Relaxed structures from a DFT study of these cases:
- bis(dimethylamino)dimethylsilane adsorbed on bare cubic TaN(100), distorted
- the reaction SiMe2(NMe2)2 → SiMe2(NMe2)* + NMe2* (SiMe2(NMe2)2 = bis(dimethylamino)dimethylsilane) on bare cubic TaN(100), distorted
- the reaction SiMe2(NMe2)2 → C6H17N2Si* + H* (by C-H scission, with the H going to the surface's N; SiMe2(NMe2)2 = bis(dimethylamino)dimethylsilane) on bare cubic TaN(100), distorted

They can include metastable forms and reference structures, such as a clean host or a free molecule. Learned potentials proposed many of the starting structures, and made any amorphous part.

A slab (C6H18N50SiTa48), relaxed in r2SCAN+rVV10 with the first 32 atoms held:
123
Lattice="12.4087 0 0 0 12.4087 0 0 0 27.5" pbc="T T F"
N 0 0 6
N 3.102 0 6
N 6.204 0 6
N 9.306 0 6
Ta 1.551 1.551 6
Ta 4.653 1.551 6
Ta 7.755 1.551 6
Ta 10.858 1.551 6
N 0 3.102 6
N 3.102 3.102 6
N 6.204 3.102 6
N 9.306 3.102 6
Ta 1.551 4.653 6
Ta 4.653 4.653 6
Ta 7.755 4.653 6
Ta 10.858 4.653 6
N 0 6.204 6
N 3.102 6.204 6
N 6.204 6.204 6
N 9.306 6.204 6
Ta 1.551 7.755 6
Ta 4.653 7.755 6
Ta 7.755 7.755 6
Ta 10.858 7.755 6
N 0 9.306 6
N 3.102 9.306 6
N 6.204 9.306 6
N 9.306 9.306 6
Ta 1.551 10.858 6
Ta 4.653 10.858 6
Ta 7.755 10.858 6
Ta 10.858 10.858 6
N 4.603 1.38 8.099
N 10.821 1.376 8.101
N 1.578 1.728 8.138
N 7.785 1.735 8.138
N 1.567 4.458 8.129
N 7.772 4.472 8.135
N 4.617 4.811 8.087
N 10.81 4.822 8.104
N 4.597 7.588 8.098
N 10.804 7.582 8.095
N 1.577 7.936 8.135
N 7.769 7.929 8.119
N 1.553 10.667 8.131
N 7.767 10.669 8.123
N 4.626 11.023 8.103
N 10.826 11.023 8.103
Ta 9.137 12.404 8.138
Ta 0.089 -0.001 8.219
Ta 6.29 0.003 8.208
Ta 3.29 3.1 8.173
Ta 6.059 3.106 8.199
Ta 9.495 3.094 8.152
Ta 12.276 3.098 8.188
Ta 0.075 6.203 8.204
Ta 2.927 6.19 8.151
Ta 9.107 6.215 8.152
Ta 3.278 9.319 8.157
Ta 6.068 9.281 8.213
Ta 9.479 9.306 8.165
Ta 12.268 9.304 8.195
Ta 2.926 12.393 8.154
Ta 6.261 6.202 8.25
Ta 7.631 1.445 10.241
Ta 1.426 1.455 10.242
Ta 4.768 1.463 10.217
Ta 10.962 1.475 10.215
Ta 1.41 4.746 10.228
Ta 7.651 4.729 10.231
Ta 10.975 4.729 10.217
Ta 1.4 7.653 10.236
Ta 10.973 7.672 10.213
Ta 10.964 10.931 10.22
Ta 1.431 10.958 10.237
Ta 4.76 10.976 10.219
Ta 7.636 10.981 10.227
N 3.103 3.106 10.303
N 9.315 3.112 10.302
Ta 4.781 7.659 10.258
N 3.124 9.302 10.279
N 9.313 9.306 10.314
N 9.289 0.007 10.435
Ta 4.744 4.745 10.362
N 3.055 6.215 10.389
N 9.305 6.189 10.388
Ta 7.649 7.674 10.37
N 3.078 0.009 10.451
N 6.245 3.089 10.506
N 6.217 9.343 10.485
N 0.016 3.096 10.559
N 0.02 9.31 10.552
N 12.389 6.201 10.94
N 12.393 12.406 10.904
N 6.198 0.004 10.952
N 6.286 6.118 11.175
H 4.008 8.273 12.237
N 4.678 4.843 12.648
N 7.611 7.664 12.657
H 2.79 5.8 12.797
H 4.745 2.734 12.91
H 8.817 5.927 12.91
Si 5.941 6.461 12.882
H 9.717 7.446 12.876
H 6.799 9.61 12.87
H 6.319 3.532 12.99
H 2.755 4.042 13.026
C 4.625 7.826 13.039
H 8.55 9.508 13.099
C 3.331 4.957 13.224
C 8.784 6.974 13.219
C 5.267 3.638 13.258
C 7.597 8.994 13.28
H 5.08 8.689 13.527
H 3.867 7.429 13.718
H 5.178 3.664 14.349
H 3.375 5.083 14.315
H 8.781 7.019 14.314
H 7.463 8.921 14.369
C 6.366 6.017 14.667
H 7.113 5.231 14.775
H 5.464 5.685 15.185
H 6.74 6.901 15.188

A slab (C6H18N50SiTa48), relaxed in r2SCAN+rVV10 with the first 32 atoms held:
123
Lattice="12.4087 0 0 0 12.4087 0 0 0 27.5" pbc="T T F"
N 0 0 6
N 3.102 0 6
N 6.204 0 6
N 9.306 0 6
Ta 1.551 1.551 6
Ta 4.653 1.551 6
Ta 7.755 1.551 6
Ta 10.858 1.551 6
N 0 3.102 6
N 3.102 3.102 6
N 6.204 3.102 6
N 9.306 3.102 6
Ta 1.551 4.653 6
Ta 4.653 4.653 6
Ta 7.755 4.653 6
Ta 10.858 4.653 6
N 0 6.204 6
N 3.102 6.204 6
N 6.204 6.204 6
N 9.306 6.204 6
Ta 1.551 7.755 6
Ta 4.653 7.755 6
Ta 7.755 7.755 6
Ta 10.858 7.755 6
N 0 9.306 6
N 3.102 9.306 6
N 6.204 9.306 6
N 9.306 9.306 6
Ta 1.551 10.858 6
Ta 4.653 10.858 6
Ta 7.755 10.858 6
Ta 10.858 10.858 6
N 4.591 1.373 8.091
N 10.827 1.385 8.144
N 1.609 1.747 8.101
N 7.778 1.705 8.128
Ta 9.451 3.129 8.117
N 1.598 4.482 8.097
N 7.752 4.473 8.127
N 10.867 4.832 8.134
N 4.665 4.858 8.087
Ta 9.165 6.18 8.13
N 4.662 7.544 8.089
N 10.843 7.588 8.138
N 1.603 7.929 8.114
N 7.777 7.919 8.117
Ta 3.306 9.282 8.147
Ta 9.459 9.32 8.116
N 1.6 10.671 8.106
N 4.59 11.031 8.11
N 10.865 11.032 8.139
Ta 9.158 12.377 8.113
Ta 0.142 0.007 8.188
Ta 2.879 0.003 8.156
Ta 3.32 3.138 8.166
Ta 6.06 3.112 8.245
Ta 12.328 3.102 8.22
Ta 0.156 6.214 8.185
Ta 2.921 6.201 8.164
Ta 6.068 9.3 8.213
Ta 12.332 9.305 8.232
N 7.755 10.669 8.158
Ta 6.282 12.39 8.217
Ta 6.344 6.172 8.311
Ta 4.78 1.444 10.203
Ta 7.636 1.396 10.229
Ta 1.437 1.633 10.218
Ta 11.001 1.659 10.24
Ta 11.003 4.533 10.231
Ta 1.42 4.575 10.208
Ta 7.677 7.689 10.203
Ta 1.424 7.847 10.229
Ta 4.706 7.834 10.188
Ta 10.991 7.871 10.24
Ta 10.978 10.746 10.239
Ta 1.44 10.775 10.226
Ta 4.777 10.937 10.236
N 9.333 3.094 10.333
Ta 4.744 4.617 10.3
Ta 7.665 4.761 10.324
N 3.068 6.212 10.32
N 9.334 6.216 10.33
Ta 7.628 10.953 10.256
N 9.306 12.395 10.349
N 3.12 3.077 10.378
N 3.132 9.335 10.418
N 9.314 9.308 10.365
N 3.07 12.407 10.359
N 6.279 3.051 10.534
N 12.391 6.212 10.542
N 12.383 12.405 10.546
N 6.105 6.271 10.65
N 6.243 9.313 10.621
N 0.026 3.1 10.94
N 0.013 9.314 10.938
N 6.193 12.403 10.966
H 3.683 2.614 12.641
H 9.124 3.233 12.749
N 4.688 4.463 12.721
H 2.587 4.606 12.832
N 7.695 4.787 12.764
H 3.409 6.17 12.812
H 5.435 2.471 12.901
H 9.684 5.499 12.865
H 8.474 6.776 12.891
H 6.065 7.671 12.856
H 7.466 2.675 12.966
C 4.544 3.045 13.155
C 8.175 3.457 13.238
C 3.459 5.156 13.201
C 8.701 5.772 13.253
Si 6.116 5.227 13.533
C 5.927 7.065 13.751
H 4.368 2.977 14.232
H 4.938 7.286 14.158
H 8.321 3.454 14.321
H 3.404 5.162 14.297
H 8.746 5.78 14.349
H 6.654 7.399 14.497
C 6.159 4.563 15.287
H 6.265 3.483 15.378
H 5.245 4.854 15.811
H 6.988 5.024 15.829

A slab (C6H18N50SiTa48), relaxed in r2SCAN+rVV10 with the first 32 atoms held:
123
Lattice="12.4087 0 0 0 12.4087 0 0 0 27.5" pbc="T T F"
N 0 0 6
N 3.102 0 6
N 6.204 0 6
N 9.306 0 6
Ta 1.551 1.551 6
Ta 4.653 1.551 6
Ta 7.755 1.551 6
Ta 10.858 1.551 6
N 0 3.102 6
N 3.102 3.102 6
N 6.204 3.102 6
N 9.306 3.102 6
Ta 1.551 4.653 6
Ta 4.653 4.653 6
Ta 7.755 4.653 6
Ta 10.858 4.653 6
N 0 6.204 6
N 3.102 6.204 6
N 6.204 6.204 6
N 9.306 6.204 6
Ta 1.551 7.755 6
Ta 4.653 7.755 6
Ta 7.755 7.755 6
Ta 10.858 7.755 6
N 0 9.306 6
N 3.102 9.306 6
N 6.204 9.306 6
N 9.306 9.306 6
Ta 1.551 10.858 6
Ta 4.653 10.858 6
Ta 7.755 10.858 6
Ta 10.858 10.858 6
Ta 9.152 0 8.111
N 4.585 1.372 8.102
N 10.836 1.382 8.143
N 1.608 1.744 8.106
N 7.771 1.73 8.138
Ta 9.454 3.121 8.119
N 1.602 4.481 8.107
N 7.757 4.492 8.121
N 10.868 4.83 8.124
N 4.674 4.863 8.098
Ta 9.166 6.209 8.147
N 4.676 7.547 8.098
N 10.872 7.58 8.125
N 1.599 7.928 8.108
N 7.751 7.92 8.121
Ta 9.451 9.284 8.121
N 1.609 10.666 8.106
N 7.771 10.68 8.136
N 4.583 11.037 8.1
N 10.835 11.024 8.143
Ta 0.134 -0.001 8.188
Ta 2.876 0.001 8.158
Ta 6.279 0.001 8.212
Ta 3.311 3.132 8.15
Ta 6.066 3.108 8.216
Ta 12.332 3.097 8.218
Ta 0.164 6.205 8.188
Ta 2.926 6.206 8.157
Ta 3.31 9.277 8.15
Ta 6.063 9.302 8.214
Ta 12.332 9.311 8.22
Ta 6.377 6.205 8.334
Ta 7.621 1.417 10.236
Ta 4.766 1.456 10.22
Ta 1.438 1.637 10.226
Ta 10.993 1.661 10.239
Ta 11.003 4.541 10.214
Ta 1.433 4.572 10.224
Ta 4.697 4.614 10.193
Ta 1.432 7.836 10.226
Ta 4.697 7.792 10.193
Ta 11 7.868 10.216
Ta 10.993 10.748 10.24
Ta 1.438 10.772 10.225
Ta 4.765 10.953 10.218
Ta 7.621 10.99 10.235
N 9.298 0.001 10.341
N 9.323 3.091 10.339
Ta 7.682 4.751 10.323
Ta 7.677 7.656 10.324
N 9.32 9.319 10.34
N 3.062 0 10.363
N 3.136 3.078 10.413
N 3.06 6.204 10.359
N 9.364 6.206 10.36
N 3.136 9.331 10.412
N 12.38 0 10.545
N 6.231 3.083 10.524
N 12.399 6.204 10.549
N 6.23 9.326 10.52
N 6.066 6.202 10.654
N 0.018 3.099 10.942
N 0.018 9.309 10.94
N 6.179 -0.001 10.957
H 9.612 3.538 12.73
H 9.916 5.279 12.747
H 9.538 8.91 12.74
N 7.86 4.707 12.766
H 9.894 7.181 12.78
N 7.821 7.691 12.771
H 7.584 2.62 12.931
H 7.478 9.768 12.949
H 6.087 3.534 13.031
H 6.01 8.809 13.018
C 9.283 4.489 13.149
H 4.895 5.293 13.086
H 4.858 7.029 13.156
C 9.233 7.955 13.167
C 7.132 3.533 13.328
C 7.049 8.838 13.332
Si 7.183 6.188 13.542
C 5.32 6.151 13.61
H 9.402 4.448 14.236
H 9.339 8.01 14.255
H 7.216 3.505 14.421
H 7.115 8.858 14.426
H 4.997 6.102 14.654
C 7.754 6.194 15.33
H 8.832 6.215 15.484
H 7.363 5.31 15.84
H 7.328 7.059 15.846

A slab (C6H18N50SiTa48), relaxed in r2SCAN+rVV10 with the first 32 atoms held:
123
Lattice="12.4087 0 0 0 12.4087 0 0 0 27.5" pbc="T T F"
N 0 0 6
N 3.102 0 6
N 6.204 0 6
N 9.306 0 6
Ta 1.551 1.551 6
Ta 4.653 1.551 6
Ta 7.755 1.551 6
Ta 10.858 1.551 6
N 0 3.102 6
N 3.102 3.102 6
N 6.204 3.102 6
N 9.306 3.102 6
Ta 1.551 4.653 6
Ta 4.653 4.653 6
Ta 7.755 4.653 6
Ta 10.858 4.653 6
N 0 6.204 6
N 3.102 6.204 6
N 6.204 6.204 6
N 9.306 6.204 6
Ta 1.551 7.755 6
Ta 4.653 7.755 6
Ta 7.755 7.755 6
Ta 10.858 7.755 6
N 0 9.306 6
N 3.102 9.306 6
N 6.204 9.306 6
N 9.306 9.306 6
Ta 1.551 10.858 6
Ta 4.653 10.858 6
Ta 7.755 10.858 6
Ta 10.858 10.858 6
N 4.614 1.36 8.092
N 10.834 1.389 8.149
N 1.603 1.74 8.098
N 7.78 1.703 8.133
Ta 9.438 3.126 8.115
N 1.598 4.465 8.094
N 7.741 4.492 8.143
N 4.608 4.831 8.087
N 10.862 4.831 8.132
Ta 9.156 6.181 8.114
N 4.591 7.58 8.11
N 10.835 7.593 8.137
N 1.604 7.949 8.108
Ta 9.444 9.331 8.115
N 1.582 10.681 8.097
N 10.879 11.031 8.142
N 4.615 11.051 8.104
Ta 9.177 12.375 8.112
Ta 0.153 0.013 8.2
Ta 2.893 0.002 8.163
Ta 3.326 3.097 8.167
Ta 6.058 3.117 8.22
Ta 12.324 3.1 8.224
Ta 0.149 6.214 8.188
Ta 2.888 6.205 8.163
N 7.768 7.911 8.15
Ta 3.312 9.333 8.157
Ta 6.048 9.3 8.194
Ta 12.322 9.306 8.235
N 7.75 10.673 8.155
Ta 6.298 12.393 8.234
Ta 6.271 6.17 8.261
Ta 7.636 1.415 10.231
Ta 4.773 1.456 10.206
Ta 1.426 1.628 10.22
Ta 10.991 1.664 10.244
Ta 10.995 4.53 10.231
Ta 1.42 4.57 10.21
Ta 7.616 7.647 10.242
Ta 4.787 7.654 10.238
Ta 1.423 7.846 10.222
Ta 10.982 7.874 10.234
Ta 10.974 10.75 10.237
Ta 1.434 10.794 10.218
Ta 4.77 10.938 10.225
N 3.126 3.105 10.332
N 9.324 3.104 10.33
Ta 4.761 4.742 10.337
N 3.06 6.215 10.33
N 9.313 6.214 10.297
N 3.136 9.294 10.35
Ta 7.628 10.964 10.25
N 3.064 0.003 10.381
Ta 7.64 4.794 10.386
N 9.307 9.298 10.351
N 9.305 12.402 10.356
N 6.262 3.08 10.511
N 12.375 6.21 10.542
N 6.234 9.317 10.541
N 12.375 0.001 10.557
N 0.025 3.1 10.938
N 0.02 9.318 10.909
N 6.185 12.407 10.928
N 6.195 6.262 11.224
N 4.596 4.661 12.631
N 7.768 4.958 12.678
H 3.797 2.722 12.802
H 2.491 4.617 12.828
H 9.747 5.732 12.836
H 3.179 6.25 12.799
H 8.495 6.968 12.789
H 4.759 7.971 12.76
H 5.568 2.787 12.877
H 7.506 2.877 13.024
H 9.18 3.424 12.963
Si 6.036 5.761 13.091
C 4.653 3.289 13.182
C 3.336 5.237 13.158
C 8.732 5.967 13.171
C 8.177 3.687 13.31
H 6.339 8.227 13.446
C 5.473 7.555 13.493
H 4.598 3.301 14.274
H 3.339 5.229 14.253
H 8.721 6.005 14.265
H 8.198 3.766 14.399
H 5.016 7.676 14.478
C 6.14 5.288 14.964
H 6.407 4.263 15.219
H 5.171 5.493 15.43
H 6.849 5.945 15.478

A slab (C6H18N50SiTa48), relaxed in r2SCAN+rVV10 with the first 32 atoms held:
123
Lattice="12.4087 0 0 0 12.4087 0 0 0 27.5" pbc="T T F"
N 0 0 6
N 3.102 0 6
N 6.204 0 6
N 9.306 0 6
Ta 1.551 1.551 6
Ta 4.653 1.551 6
Ta 7.755 1.551 6
Ta 10.858 1.551 6
N 0 3.102 6
N 3.102 3.102 6
N 6.204 3.102 6
N 9.306 3.102 6
Ta 1.551 4.653 6
Ta 4.653 4.653 6
Ta 7.755 4.653 6
Ta 10.858 4.653 6
N 0 6.204 6
N 3.102 6.204 6
N 6.204 6.204 6
N 9.306 6.204 6
Ta 1.551 7.755 6
Ta 4.653 7.755 6
Ta 7.755 7.755 6
Ta 10.858 7.755 6
N 0 9.306 6
N 3.102 9.306 6
N 6.204 9.306 6
N 9.306 9.306 6
Ta 1.551 10.858 6
Ta 4.653 10.858 6
Ta 7.755 10.858 6
Ta 10.858 10.858 6
N 4.619 1.358 8.089
N 10.837 1.393 8.148
N 1.605 1.739 8.095
N 7.789 1.702 8.13
Ta 3.338 3.1 8.143
Ta 9.445 3.129 8.112
N 1.603 4.471 8.092
N 7.739 4.492 8.143
N 4.621 4.825 8.125
N 10.871 4.836 8.129
Ta 9.16 6.182 8.127
N 4.604 7.587 8.123
N 10.841 7.595 8.133
N 7.768 7.913 8.13
N 1.611 7.953 8.112
Ta 3.316 9.336 8.15
Ta 9.453 9.335 8.105
N 1.587 10.684 8.095
N 7.758 10.675 8.15
N 10.882 11.032 8.146
N 4.618 11.055 8.104
Ta 9.18 12.376 8.116
Ta 0.154 0.015 8.208
Ta 2.897 0.002 8.162
Ta 6.059 3.116 8.217
Ta 12.332 3.103 8.221
Ta 0.156 6.22 8.191
Ta 2.902 6.209 8.158
Ta 6.058 9.306 8.201
Ta 12.331 9.309 8.233
Ta 6.3 12.394 8.233
Ta 6.265 6.169 8.277
Ta 7.629 1.417 10.229
Ta 4.771 1.456 10.205
Ta 1.421 1.623 10.217
Ta 10.987 1.669 10.241
Ta 11 4.541 10.222
Ta 1.426 4.581 10.21
Ta 4.792 7.653 10.249
Ta 7.662 7.681 10.225
Ta 1.443 7.846 10.221
Ta 11.006 7.876 10.231
Ta 1.442 10.802 10.216
Ta 10.987 10.752 10.24
Ta 4.774 10.924 10.229
Ta 7.63 10.967 10.248
N 3.115 3.092 10.268
N 9.317 3.118 10.329
N 3.057 6.217 10.323
N 9.34 6.221 10.312
N 3.151 9.287 10.348
N 9.318 9.308 10.331
N 3.065 0.005 10.379
Ta 7.662 4.776 10.362
N 9.307 12.407 10.355
N 6.252 3.073 10.512
Ta 4.745 4.72 10.46
N 12.382 6.218 10.546
N 12.371 0.005 10.563
N 6.233 9.321 10.568
N 0.03 3.1 10.93
N 0.035 9.32 10.911
N 6.186 12.402 10.926
N 6.212 6.355 11.336
H 8.696 8.158 12.396
N 4.291 4.466 12.498
H 4.753 2.404 12.626
N 8.002 4.846 12.706
H 9.832 5.928 12.704
H 2.31 5.187 12.829
H 3.04 2.788 12.906
H 9.99 4.162 12.874
Si 6.926 6.29 12.921
H 3.579 6.415 12.894
H 8.091 2.761 13.004
C 4.072 3.153 13.059
H 6.462 3.461 13.114
C 3.365 5.372 13.14
C 9.395 5.04 13.156
C 7.987 7.827 13.167
C 7.506 3.615 13.36
H 7.318 8.671 13.357
H 4.258 3.143 14.146
H 8.601 7.683 14.063
H 9.441 5.128 14.249
H 3.378 5.261 14.233
H 7.621 3.683 14.447
C 6.035 6.157 14.549
H 5.519 5.211 14.691
H 5.312 6.965 14.671
H 6.783 6.273 15.341

A slab (C6H18N50SiTa48), relaxed in r2SCAN+rVV10 with the first 32 atoms held:
123
Lattice="12.4087 0 0 0 12.4087 0 0 0 27.5" pbc="T T F"
N 0 0 6
N 3.102 0 6
N 6.204 0 6
N 9.306 0 6
Ta 1.551 1.551 6
Ta 4.653 1.551 6
Ta 7.755 1.551 6
Ta 10.858 1.551 6
N 0 3.102 6
N 3.102 3.102 6
N 6.204 3.102 6
N 9.306 3.102 6
Ta 1.551 4.653 6
Ta 4.653 4.653 6
Ta 7.755 4.653 6
Ta 10.858 4.653 6
N 0 6.204 6
N 3.102 6.204 6
N 6.204 6.204 6
N 9.306 6.204 6
Ta 1.551 7.755 6
Ta 4.653 7.755 6
Ta 7.755 7.755 6
Ta 10.858 7.755 6
N 0 9.306 6
N 3.102 9.306 6
N 6.204 9.306 6
N 9.306 9.306 6
Ta 1.551 10.858 6
Ta 4.653 10.858 6
Ta 7.755 10.858 6
Ta 10.858 10.858 6
N 4.665 1.351 8.093
N 10.852 1.375 8.139
N 1.608 1.718 8.103
N 7.764 1.743 8.088
Ta 9.47 3.099 8.108
N 1.601 4.462 8.105
N 7.776 4.49 8.141
N 4.586 4.835 8.1
N 10.845 4.828 8.147
Ta 9.157 6.217 8.112
N 4.582 7.585 8.104
N 10.853 7.581 8.146
N 1.604 7.947 8.108
N 7.759 7.933 8.142
Ta 9.455 9.306 8.123
N 1.583 10.688 8.113
N 7.771 10.681 8.112
N 10.851 11.027 8.132
N 4.683 11.072 8.07
Ta 9.161 12.407 8.144
Ta 3.316 3.074 8.177
Ta 6.051 3.106 8.234
Ta 12.329 3.099 8.222
Ta 0.142 6.207 8.188
Ta 2.877 6.206 8.155
Ta 6.283 6.21 8.218
Ta 3.291 9.342 8.164
Ta 6.069 9.319 8.216
Ta 12.327 9.3 8.229
Ta 0.154 12.407 8.182
Ta 2.928 12.405 8.161
Ta 6.371 0.004 8.282
Ta 7.704 1.49 10.19
Ta 1.431 1.633 10.216
Ta 11.013 1.663 10.236
Ta 11.003 4.538 10.245
Ta 1.45 4.561 10.226
Ta 4.77 4.754 10.219
Ta 7.63 4.8 10.243
Ta 7.626 7.648 10.24
Ta 4.763 7.66 10.221
Ta 1.44 7.832 10.231
Ta 10.979 7.859 10.246
Ta 4.63 10.747 10.171
Ta 10.99 10.731 10.234
Ta 1.422 10.756 10.229
Ta 4.765 1.575 10.289
N 9.337 3.116 10.327
N 9.305 6.21 10.346
Ta 7.637 10.995 10.314
N 3.066 12.396 10.316
N 3.133 3.122 10.429
N 3.064 6.202 10.367
N 9.319 9.299 10.369
N 9.342 12.396 10.352
N 6.269 3.155 10.544
N 12.386 6.199 10.546
N 3.119 9.26 10.463
N 6.229 9.298 10.528
N 6.076 12.389 10.533
N 12.398 12.397 10.534
N 0.028 3.1 10.942
N 0.007 9.292 10.945
N 6.186 6.212 10.953
H 8.697 1.605 12.21
N 4.966 1.27 12.715
N 7.298 11.31 12.755
H 3.878 11.845 12.805
H 2.892 0.888 12.864
H 7.605 2.81 12.914
H 9.33 11.938 12.902
C 7.942 1.778 12.995
H 3.841 3.017 13.019
H 5.585 3.289 13.009
H 6.921 9.245 13.026
H 5.471 10.233 12.978
H 9.06 10.202 13.045
C 3.832 0.45 13.209
Si 6.578 0.53 13.246
C 4.803 2.612 13.344
C 6.502 10.203 13.339
C 8.669 11.184 13.325
H 8.558 1.703 13.898
H 3.817 0.412 14.302
H 4.8 2.555 14.437
H 6.502 10.251 14.433
H 8.674 11.252 14.419
C 6.376 0.376 15.111
H 5.559 12.14 15.43
H 6.211 1.361 15.553
H 7.292 12.393 15.557

A slab (C6H18N50SiTa48), relaxed in r2SCAN+rVV10 with the first 32 atoms held:
123
Lattice="12.4087 0 0 0 12.4087 0 0 0 27.5" pbc="T T F"
N 0 0 6
N 3.102 0 6
N 6.204 0 6
N 9.306 0 6
Ta 1.551 1.551 6
Ta 4.653 1.551 6
Ta 7.755 1.551 6
Ta 10.858 1.551 6
N 0 3.102 6
N 3.102 3.102 6
N 6.204 3.102 6
N 9.306 3.102 6
Ta 1.551 4.653 6
Ta 4.653 4.653 6
Ta 7.755 4.653 6
Ta 10.858 4.653 6
N 0 6.204 6
N 3.102 6.204 6
N 6.204 6.204 6
N 9.306 6.204 6
Ta 1.551 7.755 6
Ta 4.653 7.755 6
Ta 7.755 7.755 6
Ta 10.858 7.755 6
N 0 9.306 6
N 3.102 9.306 6
N 6.204 9.306 6
N 9.306 9.306 6
Ta 1.551 10.858 6
Ta 4.653 10.858 6
Ta 7.755 10.858 6
Ta 10.858 10.858 6
Ta 9.138 0.016 8.142
N 4.609 1.368 8.095
N 10.823 1.381 8.1
N 1.583 1.703 8.128
N 7.776 1.743 8.141
Ta 3.296 3.095 8.143
N 1.568 4.441 8.113
N 4.633 4.802 8.103
N 10.815 4.817 8.11
N 4.582 7.61 8.124
N 10.827 7.56 8.092
N 1.587 7.921 8.142
N 7.774 7.936 8.109
N 1.535 10.657 8.143
N 7.796 10.672 8.117
N 4.643 11.026 8.108
N 10.815 11.014 8.103
Ta 2.935 12.363 8.147
Ta 6.293 0.009 8.211
Ta 6.062 3.107 8.23
Ta 9.488 3.097 8.155
Ta 12.278 3.092 8.188
N 7.762 4.489 8.156
Ta 0.091 6.188 8.21
Ta 2.94 6.164 8.159
Ta 6.26 6.206 8.242
Ta 9.118 6.221 8.17
Ta 3.266 9.34 8.156
Ta 6.079 9.293 8.193
Ta 9.499 9.287 8.156
Ta 12.271 9.291 8.197
Ta 0.086 12.396 8.219
Ta 1.412 1.438 10.237
Ta 7.642 1.443 10.248
Ta 4.76 1.497 10.224
Ta 10.964 1.453 10.217
Ta 1.451 4.742 10.226
Ta 10.982 4.716 10.222
Ta 4.796 7.628 10.235
Ta 1.425 7.656 10.242
Ta 10.981 7.673 10.208
Ta 10.977 10.935 10.222
Ta 1.426 10.958 10.245
Ta 4.763 10.961 10.222
Ta 7.625 10.971 10.22
N 3.09 3.089 10.251
N 9.32 3.109 10.301
Ta 7.623 4.741 10.254
Ta 7.71 7.693 10.31
N 3.141 9.286 10.283
N 9.322 9.303 10.303
N 3.081 0.005 10.43
Ta 4.73 4.696 10.431
N 3.076 6.226 10.413
N 9.32 6.169 10.417
N 9.289 12.398 10.435
N 0.02 3.087 10.536
N 6.27 3.081 10.539
N 6.21 9.32 10.494
N 0.028 9.302 10.555
N 6.196 0.007 10.936
N 12.397 6.195 10.917
N 12.395 12.399 10.946
N 6.27 6.227 11.276
N 4.369 4.36 12.512
H 4.126 2.224 12.553
H 2.224 4.22 12.567
N 7.91 7.818 12.698
H 9.99 8.158 12.796
H 8.36 9.872 12.845
H 5.763 2.835 12.915
H 2.907 5.839 12.854
H 9.525 6.445 12.87
H 6.629 9.496 12.941
C 4.704 3.062 13.039
C 3.089 4.778 13.027
Si 6.598 6.561 12.951
C 9.25 7.446 13.19
C 7.62 9.162 13.235
H 4.649 8.11 13.276
H 8.048 4.561 13.385
C 7.332 5.168 13.949
C 5.206 7.384 13.879
H 4.454 2.976 14.107
H 2.998 4.581 14.105
H 4.502 6.623 14.214
H 6.53 4.509 14.281
H 9.296 7.503 14.284
H 7.696 9.168 14.329
H 7.852 5.548 14.832
H 5.578 7.915 14.759

A slab (C6H18N50SiTa48), relaxed in r2SCAN+rVV10 with the first 32 atoms held:
123
Lattice="12.4087 0 0 0 12.4087 0 0 0 27.5" pbc="T T F"
N 0 0 6
N 3.102 0 6
N 6.204 0 6
N 9.306 0 6
Ta 1.551 1.551 6
Ta 4.653 1.551 6
Ta 7.755 1.551 6
Ta 10.858 1.551 6
N 0 3.102 6
N 3.102 3.102 6
N 6.204 3.102 6
N 9.306 3.102 6
Ta 1.551 4.653 6
Ta 4.653 4.653 6
Ta 7.755 4.653 6
Ta 10.858 4.653 6
N 0 6.204 6
N 3.102 6.204 6
N 6.204 6.204 6
N 9.306 6.204 6
Ta 1.551 7.755 6
Ta 4.653 7.755 6
Ta 7.755 7.755 6
Ta 10.858 7.755 6
N 0 9.306 6
N 3.102 9.306 6
N 6.204 9.306 6
N 9.306 9.306 6
Ta 1.551 10.858 6
Ta 4.653 10.858 6
Ta 7.755 10.858 6
Ta 10.858 10.858 6
N 4.611 1.378 8.093
N 10.826 1.38 8.101
N 1.583 1.731 8.141
N 7.79 1.731 8.136
N 1.593 4.477 8.139
N 7.782 4.458 8.127
N 4.631 4.801 8.087
N 10.804 4.82 8.101
N 4.644 7.586 8.086
N 10.809 7.582 8.098
N 7.767 7.924 8.112
Ta 3.274 9.282 8.11
N 7.772 10.668 8.113
N 4.613 10.998 8.106
N 10.826 11.024 8.103
Ta 9.14 12.402 8.148
Ta 0.088 0.003 8.209
Ta 6.295 0.006 8.201
Ta 3.296 3.097 8.164
Ta 6.067 3.1 8.194
Ta 9.503 3.091 8.152
Ta 12.286 3.104 8.18
Ta 0.073 6.195 8.203
Ta 2.969 6.216 8.151
Ta 9.104 6.21 8.159
N 1.566 7.932 8.151
Ta 6.056 9.272 8.191
Ta 9.481 9.305 8.161
Ta 12.266 9.307 8.187
N 1.574 10.663 8.15
Ta 2.932 12.396 8.159
Ta 6.271 6.19 8.268
Ta 7.641 1.446 10.244
Ta 1.427 1.456 10.239
Ta 4.777 1.467 10.214
Ta 10.965 1.462 10.22
Ta 1.407 4.728 10.23
Ta 7.675 4.715 10.235
Ta 10.977 4.725 10.217
Ta 1.343 7.591 10.242
Ta 10.954 7.645 10.213
Ta 10.954 10.949 10.216
Ta 1.373 10.999 10.247
Ta 7.659 10.98 10.216
Ta 4.821 11.054 10.22
N 3.106 3.095 10.299
N 9.321 3.104 10.299
N 9.313 9.306 10.306
N 3.078 0 10.445
Ta 4.751 4.739 10.381
N 3.047 6.197 10.379
N 9.306 6.175 10.404
Ta 4.815 7.597 10.371
Ta 7.645 7.67 10.381
N 3.085 9.338 10.371
N 6.218 9.347 10.422
N 9.296 0.014 10.455
N 6.257 3.085 10.495
N 0.009 9.299 10.523
N 0.012 3.088 10.553
N 12.38 0.015 10.946
N 6.237 0.023 10.984
N 12.371 6.171 10.976
N 6.358 6.046 11.203
H 3.224 9.196 11.378
N 4.678 4.804 12.637
N 7.603 7.703 12.643
C 4.641 7.77 12.599
H 2.77 5.717 12.784
H 6.714 9.614 12.84
H 4.796 2.695 12.904
H 8.846 6.002 12.929
Si 5.923 6.479 12.889
H 9.714 7.542 12.88
H 6.35 3.535 12.983
H 3.663 7.494 13.002
H 4.907 8.746 13.013
H 2.778 3.964 13.06
H 8.472 9.587 13.073
C 5.295 3.616 13.247
C 3.335 4.898 13.224
C 8.788 7.052 13.222
C 7.538 9.037 13.253
H 5.204 3.642 14.338
H 3.39 5.062 14.309
H 8.776 7.112 14.315
H 7.401 8.966 14.34
C 6.384 6.007 14.658
H 7.145 5.23 14.752
H 5.492 5.661 15.182
H 6.748 6.892 15.184
